Calculated properties

* hydroxylated (0001) slab of wurtzite ZnO (bridging OH: 5.6 nm⁻²), surface Zn atom (bonded to 4 O; 1.2 Å below the adsorbate-free surface's top heavy atom; one of 3 alike) beside the adsorbed product of the step O-H* + InMe2(dmp) → O-InMe(dmp)* + CH4 (dmp = 3-dimethylaminopropyl), coverage 0.92 per nm²: HSE06 ΔSCF on r2SCAN+rVV10 geometries (remark: its lab check passed, but had no case like this; the slab has an unscreened polarization field; the slab's own field lowers the top's lines by roughly 0.2 eV against the substrate's; its calibration, in a metal, may not carry over; the product may have lower forms) Zn 2p3/2 core-level binding energy (CLBE, from the surface's pre-adsorption vacuum level, aligned to one measured peak) 1024.75 eV
* Ge(100)-(2×1) with every dimer capped by one SH and one H, the SH groups aligned on one side of the row, Zn atom (in C2H5Zn; bonded to C, and to 2 S of the surface) of the adsorbed product of the step S-H* + ZnEt2 → S-ZnEt* + C2H6, coverage 0.78 per nm²: HSE06 ΔSCF on r2SCAN+rVV10 geometries (remark: its lab check passed, but had no case like this; its calibration, in a metal, may not carry over; the product may have lower forms) Zn 2p3/2 core-level binding energy (CLBE, from the surface's pre-adsorption vacuum level, aligned to one measured peak) 1026.94 eV
* hydroxyl-terminated α-Al2O3(0001) at a bridging OH coverage of 15.3 nm⁻², Zn atom (bonded to 3 O of the surface) of the adsorbed product of the step O-H* + O-ZnEt* → (O)2Zn* + C2H6 (earlier: ZnEt2 binds at O-H and loses Et as C2H6), coverage 0.73 per nm²: PBEsol ΔSCF on r2SCAN+rVV10 geometries (remark: its lab check passed, but had no case like this; its calibration, in a metal, may not carry over; the product may have lower forms) Zn 2p3/2 core-level binding energy (CLBE, from the surface's pre-adsorption vacuum level, aligned to one measured peak) 1025.72 eV
* hydroxylated SnO2(110) surface of rutile carrying 4.7 terminal plus 4.7 bridging OH per nm², Zn atom (bonded to 5 O and Sn of the surface) of the adsorbed product of the step O-H* + O-ZnEt* → (O)2Zn* + C2H6 (earlier: ZnEt2 binds at O-H and loses Et as C2H6), coverage 0.78 per nm²: r2SCAN ΔSCF on r2SCAN+rVV10 geometries (remark: its lab check passed, but had no case like this; its calibration, in a metal, may not carry over; the product may have lower forms) Zn 2p3/2 core-level binding energy (CLBE, from the surface's pre-adsorption vacuum level, aligned to one measured peak) 1027.86 eV